Calculated properties

Task: estimate the r2SCAN+U shifted to the HSE06 gap result for Ca2CrO4 in Pna2_1.
Answer: refractive index at long wavelengths 1.95, electronic permittivity 3.80, refractive index at 589 nm 2.00, birefringence at long wavelengths 0.015, birefringence at 589 nm 0.017 and Abbe number 28

Q: What does DFT-HSE06 give for Cs3Sr2PaS6 in C2/m?
A: The theoretical least direct gap is 3.45 eV, the theoretical band gap with spin-orbit coupling is 3.34 eV and the theoretical least direct gap with spin-orbit coupling is 3.34 eV.

Q: What does r2SCAN shifted to the HSE06 gap + spin-orbit coupling give for PbHgI2 in R3m?
A: The refractive index at long wavelengths is 2.63, the electronic permittivity is 6.92, the refractive index at 589 nm is 3.10, the birefringence at long wavelengths is 0.075, the birefringence at 589 nm is 0.155 and the onset of direct absorption at 1 per μm is 1.68 eV.

Task: estimate the DFT-r2SCAN result for Tb5Au2Bi in I4/mcm.
Answer: states at the Fermi level 0.80 per eV per atom